DFT results

| crystal | theory | remark | calculated bandgap with tail states [eV] |
|---|---|---|---|
| a-Si$_{0.86}$Ti$_{0.08}$Al$_{0.06}$O$_{1.635}$N$_{0.223}$ | HSE06 | a learned potential made the glass | 3.791 |
| a-(Al$_{2}$O$_{3}$)$_{0.492}$(SiO$_{2}$)$_{0.438}$(Y$_{2}$O$_{3}$)$_{0.07}$ | HSE06 | a learned potential made the glass | 5.453 |
| a-(SiO$_{2}$)$_{0.592}$(Y$_{2}$O$_{3}$)$_{0.218}$(La$_{2}$O$_{3}$)$_{0.19}$ | HSE06 | a learned potential made the glass | 5.636 |
| a-Si$_{0.93}$La$_{0.07}$O$_{1.554}$N$_{0.274}$ | HSE06 | a learned potential made the glass | 4.732 |
| a-(SiO$_{2}$)$_{0.817}$(La$_{2}$O$_{3}$)$_{0.077}$(Y$_{2}$O$_{3}$)$_{0.071}$(Sc$_{2}$O$_{3}$)$_{0.036}$ | HSE06 | a learned potential made the glass | 5.791 |
| a-Si$_{0.89}$Al$_{0.11}$O$_{1.274}$N$_{0.448}$ | HSE06 | a learned potential made the glass | 4.786 |
| a-Al$_{0.51}$Si$_{0.49}$O$_{1.102}$N$_{0.429}$ | r2SCAN | a learned potential made the glass | 3.473 |
| amorphous Si94Y6 oxynitride with 35% N | HSE06 | a learned potential made the glass | 4.557 |
| amorphous Mg54Si46 oxynitride with 39% N | HSE06 | a learned potential made the glass | 3.862 |
| a-(SiO$_{2}$)$_{0.842}$(La$_{2}$O$_{3}$)$_{0.053}$(MgO)$_{0.105}$ | HSE06 | a learned potential made the glass | 5.697 |
| a-Si$_{0.65}$Ta$_{0.35}$O$_{1.502}$N$_{0.449}$ | r2SCAN | a learned potential made the glass | 2.597 |
| glassy Si$_{21.1}$Mg$_{13.2}$Ti$_{3.4}$O$_{62.3}$ | HSE06 | a learned potential made the glass | 4.331 |